Calculated properties

Compound & Case & Method & Remark & Mo-O distance in the transition state (breaking bond) [Å] & Magnitude of the transition state's imaginary frequency (rigid slab) [cm-1] & Net Bader charge on the adsorbate in the transition state [e] & Zero-point correction to the forward barrier [eV] \\
\hline
decomposition of surface-bound MoOF$_4$ to surface-bound MoF$_4$ and O on Mo(110) with 14.3 coadsorbed Zn atoms per nm² & A = 1.12 nm² & rev-vdW-DF2 & DFT didn't follow the whole path & 3.10 & 23 & -1.72 & -0.02 \\